{"formula": "L12 Ag3In", "case": "+0.5% strain applied along the [111] axis", "xc": "LAK", "remark": "doubtful: the k-mesh, or the interpolation on it, may be too coarse", "E(ε) − E(0) [meV atom⁻¹]": 0.005, "uniaxial stress (tension positive) [GPa]": 0.132}
{"formula": "AgCu2Pt", "sg": "P-6m2, hexagonal", "xc": "hybrid DFT (HSE06)", "density of states N(E) averaged over approximately E_F ± 0.2 eV [states/eV per atom]": 0.258, "average Fermi velocity [10⁵ m/s]": 12.18}
{"formula": "CaGaLaMg", "sg": "F-43m, cubic", "xc": "PET-OMat-S (machine-learned potential)", "volume per atom [Å³ per atom]": 27.9}
{"formula": "Ga2Se2Te", "sg": "Immm, orthorhombic", "xc": "DFT (LDA)", "formation energy per atom [eV per atom]": -0.27}
{"formula": "MoRu3Si2", "sg": "P4/mmm", "xc": "DFT (LDA)", "remark": "without LO-TO splitting", "highest phonon wavenumber at q = 0 (without LO–TO splitting) [cm-1]": 435}
{"formula": "In2PbRb2Sn", "sg": "P4mm, tetragonal", "case": "[001], [110] shear strain component = +1.8%", "xc": "DFT (r2SCAN)", "remark": "without LO-TO splitting", "highest phonon wavenumber at q = 0 (without LO–TO splitting) [cm-1]": 137}
{"formula": "Na3BiS4", "sg": "I-42m", "case": "on the lattice of Ag3BiS4", "xc": "PBEsol+D3", "calculated energy gap [eV]": 1.42}
{"formula": "FRbS2Sn", "sg": "P2_1/m, monoclinic", "xc": "DFT (PBEsol)", "Debye temperature derived from elastic moduli [K]": 220.8}
{"formula": "CsF6HgIn", "sg": "P312, trigonal", "xc": "DFT (r2SCAN)", "formation energy per atom [eV per atom]": -2.47}
{"formula": "C2Cr2Sr", "sg": "I4/mmm, tetragonal", "case": "+1% biaxial strain parallel to (001), zero out-of-plane strain", "xc": "DFT (PBEsol)", "density of states N(E) averaged over approximately E_F ± 0.2 eV [states/eV per atom]": 0.887, "maximum local spin moment [μB]": 0.000, "E(ε) − E(0) [meV atom⁻¹]": 2.233, "avg. in-plane stress (+ = tension) [GPa]": 2.872}
{"formula": "InPd2Ti", "sg": "Fm-3m, cubic", "xc": "optB88-vdW", "density of states N(E) averaged over approximately E_F ± 0.2 eV [states/eV per atom]": 0.892, "average Fermi velocity [10⁵ m/s]": 2.965}
{"formula": "NbZr5C6", "sg": "P-3m1", "xc": "DFT (r2SCAN)", "ρ_calc [g/cm^3]": 6.749, "⟨d_NN⟩ [Å]": 2.322, "cell length a [Å]": 3.301, "length of lattice vector c [Å]": 16.19, "Zr-site bond length averaged over the 6 nearest neighbours [Å]": 2.347}